Calculated properties

r²SCAN gives Sb on Y's site in cubic Y2O3 (Ia-3) (on the Y site with 6 O neighbours at a mean 2.28 Å, net spin 1 μB at charge -3 and 0 μB at charge -4) (remark: it has rearranged away from the named sites; one charge is never the lowest (negative U); the same atoms are lower as another defect; this method missed its lab check) a charge-state transition level (-3/-4) referenced to the VBM of 4.33 eV and a charge-state transition level (-3/-4) under the CBM of 0.34 eV.
DD-r2SCAN gives a defect pair of sulfur substituting for arsenic and a gallium monovacancy in zinc-blende AsGa (in its lowest form at each charge) a charge-state transition level (-1/-2) referenced to the VBM of 0.51 eV, a d(E_T − E_V)/dp, -1/-2 level of -6 meV/GPa and a pressure coefficient of E_C − ε(-1/-2) of 120 meV/GPa.
DD-RSH-CAM gives manganese in an interstitial position in tetragonal O₃PbTi (remark: a lower state may be missing; less sure for a partly filled d or f shell; this method missed its lab check) a charge-state transition level (+3/+2) referenced to the VBM of 2.60 eV, a charge-state transition level (+3/+2) under the CBM of 1.26 eV, a charge-state transition level (+2/+1) referenced to the VBM of 2.94 eV and a charge-state transition level (+2/+1) under the CBM of 0.92 eV.
DD-RSH-CAM predicts that tungsten in an interstitial position in Al₂MgO₄ spinel (Fd3̄m, #227) (remark: a lower state may be missing; the guest may have taken a host atom's site; spin-orbit coupling matters here, and is left out; less sure for a partly filled d or f shell; the host's gap may be too wide; this method missed its lab check) has a charge-state transition level (+5/+4) referenced to the VBM of 3.08 eV and a charge-state transition level (+5/+4) under the CBM of 6.16 eV.
HSE06 predicts that O interstitial in amorphous In₂O₃ (at a site where it rests at charge 0 as a peroxide ion, with O bonded to In at 2.17 Å, In at 2.46 Å, In at 2.46 Å, and O bonded to In at 2.12 Å, In at 2.22 Å) (remark: a learned potential made the glass; not checked against measurements, and a related check on crystals missed; one site in one model; may include the glass's own relaxation; includes a lasting rearrangement of the glass) has a charge-state transition level (0/-2) referenced to the VBM of 1.32 eV.
HSE06 gives phosphorus in an interstitial position in zinc-blende CdTe (F4̄3m, #216) (remark: a lower state may be missing; spin-orbit coupling matters here, and is left out; a charge may not be stable; this method missed its lab check) a charge-state transition level (+3/+1) referenced to the VBM of 0.00 eV, a charge-state transition level (+3/+1) under the CBM of 1.57 eV, a charge-state transition level (+1/0) referenced to the VBM of 0.91 eV, a charge-state transition level (+1/0) under the CBM of 0.66 eV, a charge-state transition level (0/-1) referenced to the VBM of 1.10 eV and a charge-state transition level (0/-1) under the CBM of 0.48 eV.
r²SCAN predicts that a defect pair of germanium substituting for silicon and hydrogen in an interstitial position in alpha-quartz O₂Si (in its lowest form at each charge) (remark: not checked against measurements) has a charge-state transition level (+1/-1) referenced to the VBM of 3.82 eV, a d(E_T − E_V)/dp, +1/-1 level of 109 meV/GPa and a pressure coefficient of E_C − ε(+1/-1) of -16 meV/GPa.
HSE06 predicts that potassium in an interstitial position in 2H-MoTe₂ (P6₃/mmc, #194) (remark: a lower state may be missing; a less sure level; this method missed its lab check) has a charge-state transition level (+1/0) referenced to the VBM of 1.08 eV and a charge-state transition level (+1/0) under the CBM of 0.13 eV.